First-principles data

At the DFT-r2SCAN level, a (001) slab of C54 TiGe2 in Fddd (8.7 Å thick) shows an E_surf of 1.66 J m-2.
At the SevenNet-l3i5 (machine-learned potential) level, a (110) slab of VTaC2 in P4/mmm (8.6 Å thick) shows an E_surf of 1.67 J m-2.
According to DFT-r2SCAN, a (110) slab of AgTaS3 in Cmcm (6.5 Å thick) has an E_surf of 0.81 J m-2.
According to PW91, the (101) surface of L10 TiGa in P4/mmm (9.1 Å film) (remark: doubtful: it includes the strain energy of another functional's geometry) has an E_surf of 1.47 J m-2.
According to r2SCAN+D4+SOC, a (100) slab of AlGa2N3 in Imm2 (4.7 Å thick) (remark: doubtful: it includes the strain energy of another functional's geometry) has an E_surf of 2.49 J m-2.
According to vdW-DF-C09, a (010) slab of In2GaAs3 in Cc (19.0 Å thick) (remark: doubtful: it includes the strain energy of another functional's geometry) has an E_surf of 0.71 J m-2.
At the DFT-PBEsol level, a (0001) slab of Mg3Au in P63/mmc (4.2 Å thick) shows an E_surf of 0.94 J m-2.
At the DFT-PBE level, the (100) surface of WMoSi4 in C2/m (11.8 Å film) shows an E_surf of 2.40 J m-2.
According to DFT-PBEsol, a (11-20) slab of Cd2Be2S3Te in P3m1 (5.9 Å thick) (remark: doubtful: it includes the strain energy of another functional's geometry) has an E_surf of 0.27 J m-2.
At the DFT-r2SCAN level, a (110) slab of ScInN2 in P4/mmm (6.8 Å thick) (remark: doubtful: it includes the strain energy of another functional's geometry) shows an E_surf of 1.10 J m-2.
At the DFT-PBEsol level, a (11-20) slab of NbVC in P3m1 (4.5 Å thick) shows an E_surf of 3.34 J m-2.
According to DFT-PBEsol, a (100) slab of Pd2Ni5 in C2/m (8.0 Å thick) has an E_surf of 2.50 J m-2.
According to MACE-MPA-0 (machine-learned potential), a (0001) slab of ScInO3 in R-3 (14.2 Å thick) has an E_surf of 1.33 J m-2.
According to DFT-PBEsol, a (001) slab of TiAu4 in I4/m (7.9 Å thick) has an E_surf of 1.71 J m-2.
According to DFT-PBEsol, a (100) slab of NbTiO4 in I-4m2 (3.9 Å thick) has an E_surf of 0.61 J m-2.
At the PBEsol+D3(BJ) level, a (11-20) slab of AgBiS2 in R-3m (4.1 Å thick) (remark: doubtful: it includes the strain energy of another functional's geometry) shows an E_surf of 0.38 J m-2.
At the DFT-PBE level, a (010) slab of In4NPAs2 in Cm (10.3 Å thick) shows an E_surf of 0.42 J m-2.
According to vdW-DF2, a (11-20) slab of CuCrS2 in R3m (6.9 Å thick) (remark: doubtful: it includes the strain energy of another functional's geometry) has an E_surf of 0.67 J m-2.
At the DFT-PBE level, a (11-20) slab of CrNiTe2 in P-3m1 (4.0 Å thick) (remark: doubtful) shows an E_surf of 0.16 J m-2.
According to DFT-PBEsol, a (10-10) slab of HfTa2C3 in P-3m1 (8.3 Å thick) has an E_surf of 4.08 J m-2.
According to WC, a (100) slab of FeCoB2 in Pmn21 (4.5 Å thick) (remark: doubtful: it includes the strain energy of another functional's geometry) has an E_surf of 3.48 J m-2.
According to DFT-PBEsol, the (010) surface of CoFe in Cmmm (10.0 Å film) has an E_surf of 2.62 J m-2.
According to DFT-PBE, a (11-20) slab of NiAs-type PtBi in P63/mmc (4.4 Å thick) (remark: doubtful: it includes the strain energy of another functional's geometry) has an E_surf of 0.58 J m-2.
At the DFT (LDA) level, a (010) slab of InSc2N3 in Immm (9.1 Å thick) shows an E_surf of 1.26 J m-2.
At the MACE-MPA-0 (machine-learned potential) level, a (11-20) slab of Al2AsSb in R3m (12.7 Å thick) shows an E_surf of 0.52 J m-2.
According to DFT-PBE, a (11-20) slab of PdPtTe2 in P-3m1 (6.3 Å thick) (remark: doubtful: it includes the strain energy of another functional's geometry) has an E_surf of 0.52 J m-2.
At the DFT-PBEsol level, a (010) slab of AgTlTe in Pnma (4.9 Å thick) (remark: doubtful: it includes the strain energy of another functional's geometry) shows an E_surf of 0.28 J m-2.
At the MACE-MPA-0 (machine-learned potential) level, a (110) slab of BN in F-43m (6.4 Å thick) shows an E_surf of 2.82 J m-2.
According to MS2, a (10-10) slab of NiAs-type VP in P63/mmc (10.9 Å thick) (remark: doubtful: it includes the strain energy of another functional's geometry) has an E_surf of 1.86 J m-2.
At the PET-OMat-S (machine-learned potential) level, a (110) slab of Sn2S3Se in Imm2 (10.5 Å thick) shows an E_surf of 0.26 J m-2.
According to WC, the (001) surface of rock-salt ZrN in Fm-3m (9.1 Å film) (remark: doubtful: it includes the strain energy of another functional's geometry) has an E_surf of 1.66 J m-2.
According to DFT-PBEsol, a (111) slab of Mn3Ge in Pm-3m (8.3 Å thick) has an E_surf of 2.11 J m-2.